DFT results

aqueous [Rh(OH)₃(H₂O)₃] complex, octahedral, singlet
functional: B3LYP-D4/C-PCM with no outer waters
bond length R(Rh–OH): 1.982 Å
Rh–OH2 bond length: 2.151 Å